Computed values

With r²SCAN+D4, we obtain for orthorhombic Dy3NSe3 (space group Pnma) a modulus of elasticity in shear of 34 GPa and a Young's modulus of 88 GPa.
With DFT-r2SCAN, we obtain for monoclinic Al5Sb3Te3 (space group Cm) a modulus of elasticity in shear of 25 GPa and a Young's modulus of 62 GPa.
With DFT-r2SCAN, we obtain for monoclinic Cs6InAs3 (space group P21/m) a modulus of elasticity in shear of 8 GPa and a Young's modulus of 20 GPa.
With r²SCAN+rVV10, we obtain for tetragonal Co2NbGa (space group P4/mmm) a modulus of elasticity in shear of 83 GPa and a Young's modulus of 219 GPa.
With r²SCAN+rVV10, we obtain for monoclinic LaB3O6 (space group C2/c) a modulus of elasticity in shear of 57.8 GPa and a Young's modulus of 152 GPa.
Calculations on WO3 (space group P4/nmm) with DFT-r2SCAN yield a modulus of elasticity in shear of 98 GPa and a Young's modulus of 245 GPa.
With DFT-r2SCAN, we obtain for tetragonal La3RhSe2 (space group I4/mmm) a modulus of elasticity in shear of 31 GPa and a Young's modulus of 81 GPa.
With r²SCAN+rVV10, we obtain for rhombohedral Mg2NCl (space group R-3m) a modulus of elasticity in shear of 57 GPa and a Young's modulus of 142 GPa.
Calculations on tetragonal MnZn8 (space group I4/mmm) with DFT-r2SCAN yield a modulus of elasticity in shear of 32 GPa and a Young's modulus of 87 GPa.
Calculations on tetragonal BaPr2PdO5 (space group P4/mbm) with DFT-r2SCAN yield a modulus of elasticity in shear of 58 GPa and a Young's modulus of 151 GPa.
Calculations on trigonal In4Se3S2 (space group P3m1) with r²SCAN+rVV10 yield a modulus of elasticity in shear of 16 GPa and a Young's modulus of 42 GPa.
With r²SCAN+rVV10, we obtain for trigonal Bi4CdSe7 (space group P-3m1) a modulus of elasticity in shear of 21 GPa and a Young's modulus of 52 GPa.
Calculations on V6C5 (space group P3112) with DFT-r2SCAN yield a modulus of elasticity in shear of 186 GPa and a Young's modulus of 447 GPa.
Calculations on monoclinic La4CoSi5O18 (space group Pm) with DFT-r2SCAN yield a modulus of elasticity in shear of 28 GPa and a Young's modulus of 71 GPa.
Calculations on orthorhombic Sc4HfN5 (space group Immm) with DFT (LDA) yield a modulus of elasticity in shear of 187 GPa and a Young's modulus of 447 GPa.
With r²SCAN+D4, we obtain for NbTeSe (space group P21/m) a modulus of elasticity in shear of 22 GPa and a Young's modulus of 54 GPa.
Calculations on monoclinic Rb3Au3In (space group C2/m) with DFT-r2SCAN yield a modulus of elasticity in shear of 9 GPa and a Young's modulus of 24 GPa.
Calculations on cubic RuPt8Ga7Sn8 (space group F-43m) with DFT-r2SCAN yield a modulus of elasticity in shear of 26 GPa and a Young's modulus of 73 GPa.
Calculations on monoclinic CoAsP (space group P21/c) with DFT-r2SCAN yield a modulus of elasticity in shear of 122 GPa and a Young's modulus of 292 GPa.
With r²SCAN+rVV10, we obtain for CaWO4 (space group I41/a) a modulus of elasticity in shear of 39 GPa and a Young's modulus of 103 GPa. As measured, it has a shear modulus of 37.23 GPa (tetragonal, 293 K, Hill average of single-crystal elastic constants) and a Young's modulus of 96 GPa.
With r²SCAN+rVV10, we obtain for cubic PdAs2 (space group Pa-3) a modulus of elasticity in shear of 66 GPa and a Young's modulus of 168 GPa.
Calculations on cubic TiNb3N4 (space group Pm-3m) with DFT-r2SCAN yield a modulus of elasticity in shear of 155 GPa and a Young's modulus of 400 GPa.
With DFT-r2SCAN, we obtain for ScTi2O5 (space group Cmcm) a modulus of elasticity in shear of 73 GPa and a Young's modulus of 192 GPa.
With r²SCAN+rVV10, we obtain for CuBe2GaTe4 (space group I-42m) a modulus of elasticity in shear of 34 GPa and a Young's modulus of 86 GPa.
With DFT-r2SCAN, we obtain for DyMg2Ru (space group Pnma) a modulus of elasticity in shear of 32 GPa and a Young's modulus of 84 GPa.
Calculations on monoclinic CuNbTe2 (space group P21/m) with DFT-r2SCAN yield a modulus of elasticity in shear of 40 GPa and a Young's modulus of 101 GPa.
With DFT-r2SCAN, we obtain for monoclinic ZrNb5C5 (space group C2/m) a modulus of elasticity in shear of 166 GPa and a Young's modulus of 409 GPa.
With r²SCAN+rVV10, we obtain for Fe7Ge3 (space group C2/m) a modulus of elasticity in shear of 56 GPa and a Young's modulus of 149 GPa.
Calculations on trigonal CdS2O6F2 (space group P-3) with r²SCAN+rVV10 yield a modulus of elasticity in shear of 11 GPa and a Young's modulus of 28 GPa.
With DFT-r2SCAN, we obtain for tetragonal Sc2HfN3 (space group I4/mmm) a modulus of elasticity in shear of 184 GPa and a Young's modulus of 440 GPa.
With r²SCAN+U, we obtain for LiMn4O8 (space group Cm) a modulus of elasticity in shear of 67 GPa and a Young's modulus of 170 GPa.
With r²SCAN+rVV10, we obtain for tetragonal SrGdBi (space group I4/mmm) a modulus of elasticity in shear of 24 GPa and a Young's modulus of 61 GPa.